Q: What does r2SCAN molecular dynamics give for the recoil ejection of AlCl2 from the surface of rearranged form of amorphous Al2O3 with OH, then modified (OH replaced by Cl: 5.4 per nm²) (kick along the outward normal to the group AlCl2 as a whole, which has 2 Al-O bonds to the surface and whose Al lies 1.77 Å below the highest atom, 1.11 nm² cell at 0 K, one trajectory after a recoil of 23.68 eV) (remark: a learned potential made the glass)?
A: The sum of the sphere-projected local magnetic moments on the AlCl2 at 7.9 fs is 0.00 μB, the sum of the sphere-projected local magnetic moments on the AlCl2 at 15.9 fs is 0.00 μB, the sum of the sphere-projected local magnetic moments on the AlCl2 at 24.04 fs is 0.00 μB, the sum of the sphere-projected local magnetic moments on the AlCl2 at 32.35 fs is 0.00 μB, the sum of the sphere-projected local magnetic moments on the AlCl2 at 40.85 fs is 0.00 μB and the sum of the sphere-projected local magnetic moments on the AlCl2 at 51.08 fs is 0.00 μB.